crystal; symmetry; functional; result
Fe4NiGe2; R-3m; r2SCAN; "interband part of Im ε(ω) at a photon energy of 3 eV 12; interband part of Im ε(ω) at a photon energy of 5 eV 9.9"
La2Zn4GeSi3; P-4m2; r2SCAN; "interband part of Im ε(ω) at a photon energy of 0.5 eV 42; interband part of Im ε(ω) at a photon energy of 0.75 eV 41; interband part of Im ε(ω) at a photon energy of 1 eV 35; interband part of Im ε(ω) at a photon energy of 1.25 eV 26; interband part of Im ε(ω) at a photon energy of 1.5 eV 29; interband part of Im ε(ω) at a photon energy of 2 eV 27"
Ca2AlSi3; Imm2; r2SCAN; "interband part of Im ε(ω) at a photon energy of 3 eV 12; interband part of Im ε(ω) at a photon energy of 5 eV 7.8"
C15 GdFe2; Fd-3m; r2SCAN; "interband part of Im ε(ω) at a photon energy of 0.5 eV 49; interband part of Im ε(ω) at a photon energy of 0.75 eV 44; interband part of Im ε(ω) at a photon energy of 1 eV 34; interband part of Im ε(ω) at a photon energy of 1.25 eV 35; interband part of Im ε(ω) at a photon energy of 1.5 eV 28; interband part of Im ε(ω) at a photon energy of 2 eV 25"
PuS2; P4/nmm; r2SCAN; "interband part of Im ε(ω) at a photon energy of 0.5 eV 20; interband part of Im ε(ω) at a photon energy of 0.75 eV 14; interband part of Im ε(ω) at a photon energy of 1 eV 12; interband part of Im ε(ω) at a photon energy of 1.25 eV 9.9; interband part of Im ε(ω) at a photon energy of 1.5 eV 9.6; interband part of Im ε(ω) at a photon energy of 2 eV 5.3"
Mo2Co3Ga; P6_3/mmc; r2SCAN; "interband part of Im ε(ω) at a photon energy of 3 eV 22; interband part of Im ε(ω) at a photon energy of 5 eV 8.3"
Pd2Ag8Au; C2/m; r2SCAN; "interband part of Im ε(ω) at a photon energy of 3 eV 6.0; interband part of Im ε(ω) at a photon energy of 5 eV 4.1"
YRhPdGe2; P4/nmm; r2SCAN; "interband part of Im ε(ω) at a photon energy of 3 eV 10; interband part of Im ε(ω) at a photon energy of 5 eV 8.0"
ScZr2NbO; P4/mmm; r2SCAN; "interband part of Im ε(ω) at a photon energy of 3 eV 15; interband part of Im ε(ω) at a photon energy of 5 eV 7.7"
CaAuSi; Pnma; r2SCAN; "interband part of Im ε(ω) at a photon energy of 0.5 eV 15; interband part of Im ε(ω) at a photon energy of 0.75 eV 23; interband part of Im ε(ω) at a photon energy of 1 eV 24; interband part of Im ε(ω) at a photon energy of 1.25 eV 17; interband part of Im ε(ω) at a photon energy of 1.5 eV 10; interband part of Im ε(ω) at a photon energy of 2 eV 12"
ThNi2Zn; R-3m; r2SCAN; "interband part of Im ε(ω) at a photon energy of 3 eV 11; interband part of Im ε(ω) at a photon energy of 5 eV 8.1"
tungsten hemiboride; I4/mcm; r2SCAN; "interband part of Im ε(ω) at a photon energy of 0.5 eV 55; interband part of Im ε(ω) at a photon energy of 0.75 eV 27; interband part of Im ε(ω) at a photon energy of 1 eV 17; interband part of Im ε(ω) at a photon energy of 1.25 eV 19; interband part of Im ε(ω) at a photon energy of 1.5 eV 21; interband part of Im ε(ω) at a photon energy of 2 eV 18"
YNi2RuGa4; R-3m; r2SCAN; "interband part of Im ε(ω) at a photon energy of 3 eV 12; interband part of Im ε(ω) at a photon energy of 5 eV 8.8"
CaNi7O12; Im-3; r²SCAN+U; "interband part of Im ε(ω) at a photon energy of 3 eV 7.9; interband part of Im ε(ω) at a photon energy of 5 eV 6.0"
Tl3YSn2Se6; C2/m; r²SCAN+rVV10; "interband part of Im ε(ω) at a photon energy of 3 eV 10; interband part of Im ε(ω) at a photon energy of 5 eV 9.6"
Au5Zn2In; Cmmm; r2SCAN; "interband part of Im ε(ω) at a photon energy of 0.5 eV 85; interband part of Im ε(ω) at a photon energy of 0.75 eV 43; interband part of Im ε(ω) at a photon energy of 1 eV 33; interband part of Im ε(ω) at a photon energy of 1.25 eV 27; interband part of Im ε(ω) at a photon energy of 1.5 eV 25; interband part of Im ε(ω) at a photon energy of 2 eV 17"
YScW4; F-43m; r2SCAN; "interband part of Im ε(ω) at a photon energy of 0.5 eV 103; interband part of Im ε(ω) at a photon energy of 0.75 eV 54; interband part of Im ε(ω) at a photon energy of 1 eV 32; interband part of Im ε(ω) at a photon energy of 1.25 eV 22; interband part of Im ε(ω) at a photon energy of 1.5 eV 19; interband part of Im ε(ω) at a photon energy of 2 eV 31"
Ca2YAu; P4mm; r2SCAN; "interband part of Im ε(ω) at a photon energy of 0.5 eV 74; interband part of Im ε(ω) at a photon energy of 0.75 eV 48; interband part of Im ε(ω) at a photon energy of 1 eV 27; interband part of Im ε(ω) at a photon energy of 1.25 eV 20; interband part of Im ε(ω) at a photon energy of 1.5 eV 18; interband part of Im ε(ω) at a photon energy of 2 eV 7.4"
Ti5Si2P2; Cmce; r2SCAN; "interband part of Im ε(ω) at a photon energy of 0.5 eV 71; interband part of Im ε(ω) at a photon energy of 0.75 eV 51; interband part of Im ε(ω) at a photon energy of 1 eV 39; interband part of Im ε(ω) at a photon energy of 1.25 eV 29; interband part of Im ε(ω) at a photon energy of 1.5 eV 22; interband part of Im ε(ω) at a photon energy of 2 eV 15"
La2Y; R-3m; r2SCAN; "interband part of Im ε(ω) at a photon energy of 3 eV 8.3; interband part of Im ε(ω) at a photon energy of 5 eV 3.1"
CaSc2MgAu4; R-3m; r2SCAN; "interband part of Im ε(ω) at a photon energy of 3 eV 8.4; interband part of Im ε(ω) at a photon energy of 5 eV 7.1"
Ti4VIr3; Pmmm; r2SCAN; "interband part of Im ε(ω) at a photon energy of 0.5 eV 59; interband part of Im ε(ω) at a photon energy of 0.75 eV 47; interband part of Im ε(ω) at a photon energy of 1 eV 43; interband part of Im ε(ω) at a photon energy of 1.25 eV 39; interband part of Im ε(ω) at a photon energy of 1.5 eV 38; interband part of Im ε(ω) at a photon energy of 2 eV 33"
Ti4SiB; P4/mcc; r2SCAN; "interband part of Im ε(ω) at a photon energy of 3 eV 15; interband part of Im ε(ω) at a photon energy of 5 eV 9.5"
AgIn2Se4; P-42m; r²SCAN+rVV10; "interband part of Im ε(ω) at a photon energy of 0.5 eV 6.4; interband part of Im ε(ω) at a photon energy of 0.75 eV 3.4; interband part of Im ε(ω) at a photon energy of 1 eV 2.8; interband part of Im ε(ω) at a photon energy of 1.25 eV 2.4; interband part of Im ε(ω) at a photon energy of 1.5 eV 2.0; interband part of Im ε(ω) at a photon energy of 2 eV 1.1"